DFT results

[r²SCAN] ZrSiO4 (I41/amd), vacancy of Zr next to interstitial H, charge -1, C1 symmetry, local vibrational mode: the highest of 3, mainly a stretch of O-H: fractional contribution of the defect's hydrogen atom to the kinetic energy of the mode = 0.94, mode kinetic energy fraction on O at 0.98 Å from the defect's H = 0.06, angle between the c axis and the displacement of the defect H atom = 85 degrees
[LAK on r²SCAN geometries] amorphous In-Ga-Zn-O (In:Ga:Zn = 3:1:1), In atom (bonded to 5 O at 2.06 to 2.32 Å), pristine structure from quench run 8 (remark: such values missed their lab check, which had only other elements; a learned potential made the glass; the sign means little, as η is near 1): C_Q(¹¹⁵In) = 115 MHz
[r²SCAN] non-crystalline In-Ga oxide of metal composition In:Ga = 1:1, Ga atom (bonded to 5 O; 2.32 Å from the defect) at interstitial H (charge -1; as a hydroxyl; nearest metals Ga at 2.3 Å, Ga at 2.6 Å, In at 2.6 Å, In at 2.9 Å and Ga at 3.1 Å) (remark: such values missed their lab check; a learned potential made the glass; metals trap two of the electrons, and in HSE06 such forms are almost never as stable as charge +1; includes a lasting rearrangement of the glass): nuclear quadrupole coupling constant C_Q of ⁷¹Ga = -30.2 MHz, asymmetry ηQ of the quadrupole coupling tensor = 0.23
[LC-ωPBE-D3(BJ)/SMD//B3LYP-D4] the aqueous reaction Br2 + Ge(OH)2(GeH3)2 → GeH3Br + GeBr(OH)2(GeH3), undissociated molecules at 1 mol/L in pure water, no explicit solvent (remark: checked against only a few measurements): Gibbs free energy of reaction at 25 °C = -252.6 kJ/mol
[ωB97M-V//r²SCAN+rVV10] bare InP(110) surface, etch step *PH2 + *PH → *P + PH3(g) (PH3 forming from PH2 and a neighbouring PH; once the site has reacted with 3 HF), surface area of 1.47 nm² per cell (remark: not checked against measurements; a better way to the gas may need less; the reference surface relaxed to a lower form): desorption energy of the product molecule = 1.19 eV
[rev-vdW-DF2//r²SCAN+rVV10] anatase TiO2(001) ALD starting surface with 4.7 terminal hydroxyls (OH) per nm², reaction O-H* + O-Ti(OEt)3* → (O)2Ti(OEt)2* + EtOH (later ligand exchange; following O-H* + Ti(OEt)4 → O-Ti(OEt)3* + EtOH; the grafted Ti is bonded to one O and one OH of the surface), A = 1.28 nm² per surface cell (remark: not checked against measurements): ΔE_rxn (separated products) = 0.84 eV, reaction energy to separated products at the most favorable site found = 0.76 eV, reaction energy with products still adsorbed = 0.27 eV, desorption energy E_des (gaseous product) = 0.56 eV
[r²SCAN] tetragonal molybdenum disilicide (MoSi2) (I4/mmm), freestanding 1.13 nm (110) film, slab of 5 atomic layers, ordered Cl adlayer (5.6 atoms/nm²) on the top surface, 300 K, transport along [1-1-1], projected onto atomic spheres: ballistic conductance fraction on the Cl adatoms = 7.7 %, fraction of the ballistic conductance carried by layer 1 from the top (Mo/Si) = 34.5 %, fraction of the ballistic conductance carried by layer 2 from the top (Mo/Si) = 5.5 %, fraction of the ballistic conductance carried by layer 3 from the top (Mo/Si) = 6.7 %, fraction of the ballistic conductance carried by layer 4 from the top (Mo/Si) = 8.6 %, fraction of the ballistic conductance carried by layer 5 from the top (Mo/Si) = 37.0 %
[HSE06] O vacancy with added N near the amorphous Al2O3/amorphous InGa3Zn2O8 interface, in the amorphous Al2O3, 5.2 Å away from interface 1 (remark: one site in one model; a metastable level; includes a wider rearrangement of the stack; this method missed its lab check): thermodynamic transition level ε(+4/+3) relative to the valence band maximum of amorphous InGa3Zn2O8 = 1.06 eV, thermodynamic transition level ε(+3/+2) relative to the valence band maximum of amorphous InGa3Zn2O8 = 1.88 eV, thermodynamic transition level ε(+2/+1) relative to the valence band maximum of amorphous InGa3Zn2O8 = 1.67 eV